Formula & Symmetry & System & Method & Calculated E$_{LUMO}$ − E$_{HOMO}$ [eV] & Total magnetization of the cell [μ_B] & Largest local spin magnetic moment μ$_{spin}$ [μ_B] \\
\hline
CoCNO$_2$H$_5$Cl$_2$ & #15 & V$_{Cl}^{0}$ center, 48-atom cell & HSE & 0.937 & 11 & 2.661 \\